crystal & case & method & result \\
\hline
intermediate species in the vapor-phase ligand exchange of RuHCl(CO)$_{3}$ with BH$_{3}$ producing RuH$_{2}$(CO)$_{3}$ and BH$_{2}$Cl & singlet, with both the reactant and the product bonds & ωB97X-D3(BJ) & Ru-Cl distance (bond that the reaction breaks) 2.47 Å; Ru-Cl Mayer bond order (bond that the reaction breaks) 0.49; B-H distance (bond that the reaction breaks) 1.37 Å; B-H Mayer bond order (bond that the reaction breaks) 0.49; Ru-H distance (bond that the reaction forms) 1.73 Å; Ru-H Mayer bond order (bond that the reaction forms) 0.42 \\
product-side complex on the gas-phase ligand-exchange pathway from RuHCl(CO)$_{3}$ + AlH$_{3}$ to RuH$_{2}$(CO)$_{3}$ + AlH$_{2}$Cl & spin-zero state & ωB97X-D3(BJ) & Ru-Cl distance (bond that the reaction breaks) 3.93 Å; Ru-Cl Mayer bond order (bond that the reaction breaks) 0.00; Al-H distance (bond that the reaction breaks) 1.85 Å; Al-H Mayer bond order (bond that the reaction breaks) 0.35; Ru-H distance (bond that the reaction forms) 1.70 Å; Ru-H Mayer bond order (bond that the reaction forms) 0.54 \\